Calculated properties

## Sr/SiGe(110)
DFT-r2SCAN results
energy per unit interface area: -0.829 J m-2

## Co(0001) on Ti-ended PbTiO3(100) (tetragonal perovskite structure)
r2SCAN+rVV10 results
equilibrium interfacial distance d$_0$: 1.88 Å

## rhombohedral Sb(0001)/cubic GaP(110) interface
r2SCAN+rVV10 results
remark: this method failed a lab check: work of separation
ideal work of separation: 0.418 J m-2

## cubic LiCl(100)/orthorhombic Sr$_3$GeO(010) interface
r2SCAN+rVV10 results
ideal work of separation: 0.428 J m-2
shortest interatomic distance across the interface: 1.78 Å
interfacial dipole shift: -1.65 eV

## titanium in copper at 550 K
DFT-r2SCAN results
free energy change per solute atom on segregation from the bulk to grain boundaries: -0.428 eV
E$_{seg}$ at the most stable site: -0.527 eV
volume change per dissolved impurity atom: 5.16 Å³

## D0a TaNi$_3$(010)/hexagonal VB$_2$(10$\bar{1}$1) interface
r2SCAN+rVV10 results
ideal work of separation: 4.29 J m-2
shortest interatomic distance across the interface: 1.93 Å
Φ(film) − Φ(substrate): 0.0285 eV

## W$_6$RuC$_7$ (tungsten ruthenium carbide) [P6$_3$/mmc]
DFT-r2SCAN results
shear modulus G: 284 GPa
tensile modulus: 687 GPa

## cubic NbC(100)/cubic CaO(100) interface, fit 2
r2SCAN+rVV10 results
shortest interatomic distance across the interface: 2.04 Å
interfacial dipole shift: 1.43 eV

## intermetallic W$_2$Be [I4/mcm], partner: MgO(001)
DFT-r2SCAN results
adhesion energy per unit area on MgO(001) from r2SCAN DFT: 1.41 J m-2

## Ti-ended Ti$_2$AlC(0001)–Ta(110) interface
r2SCAN+rVV10 results
ideal work of separation: 4.86 J m-2
min(W$_{sep}$, 2γ_metal): 4.86 J m-2
wetting angle θ: 45.7 deg
equilibrium interfacial distance d$_0$: 2.50 Å

## fluorite CaF$_2$(110)/tetragonal Si$_3$Ge(110) [diamond structure (100)] interface, fit 2
r2SCAN+rVV10 results
shortest interatomic distance across the interface: 1.73 Å

## La0.5Bi0.5ScO3/CaSnO3 on GdScO3(001)
a dielectric-dependent hybrid+SOC results
valence band offset (first layer relative to the second layer): 1.64 eV
computed bandgap of the first layer: 3.79 eV
computed bandgap of the second layer: 4.95 eV

## InSbO$_4$ (indium antimonate) [I4$_1$md]
DFT-HSE06 results
computed E$_g$^dir: 2.21 eV
computed band gap including spin-orbit coupling: 2.21 eV

## rock-salt KF(100)/orthorhombic AlGaN$_2$(010) [wurtzite (10-10)] heterointerface, fit 2
r2SCAN+rVV10 with HSE06 band edges results
valence band offset (film relative to the substrate): -3.71 eV
conduction band offset (film relative to the substrate): 0.303 eV

## interface of InAs with In$_{0.75}$Al$_{0.25}$As$_{0.25}$P$_{0.75}$, (001) orientation, at the in-plane lattice constant of InP
HSE06+SOC results
conduction band offset (second layer relative to the first layer): 0.682 eV
valence band offset (first layer relative to the second layer): 0.552 eV
computed bandgap of the first layer: 0.319 eV
computed bandgap of the second layer: 1.55 eV

## tetragonal SrMoO$_4$(001)/hexagonal GaN(11$\bar{2}$0) heterointerface
r2SCAN+rVV10 with HSE06 band edges results
valence band offset (film relative to the substrate): -2.26 eV
conduction band offset (film relative to the substrate): -0.273 eV

## cubic PbS(110)/cubic InP(110) heterointerface, fit 2
r2SCAN+rVV10 with HSE06 band edges results
valence band offset (film relative to the substrate): 0.312 eV
conduction band offset (film relative to the substrate): -0.627 eV

## Pnma TiB(001) on F-43m AlSb(100)
r2SCAN+rVV10 results
remark: this method failed a lab check: work of separation
ideal work of separation: 2.73 J m-2

## Gd$_3$ZrO (gadolinium zirconium oxide) [Pm$\bar{3}$m]
DFT-r2SCAN results
net magnetization: 0.00 μB per atom

## cubic BaF$_2$(111)/cubic InP(111)A interface, fit 3
r2SCAN+rVV10 results
ideal work of separation: 0.647 J m-2
shortest interatomic distance across the interface: 2.35 Å
interfacial dipole shift: -0.954 eV

## KBeAs (potassium beryllium arsenide) [Pnma]
DFT-r2SCAN results
formation energy from the elements: -0.56 eV atom⁻¹

## NiAs/Ga$_2$AsSb(110)
DFT-r2SCAN results
energy per unit interface area: 0.415 J m-2

## γ′-Cu$_3$Al(001)/trigonal MgBr$_2$(0001) interface, fit 2
r2SCAN+rVV10 results
remark: this method failed a lab check: work of separation
ideal work of separation: 0.284 J m-2

## trigonal Ho$_2$O$_2$Se(0001) contacted by cubic TiRu(111)
r2SCAN+rVV10 with HSE06 band edges results
remark: this method failed a lab check: a barrier's change between two metals on one substrate; 4f levels left out
electron barrier height: 1.25 eV
hole barrier height: 1.71 eV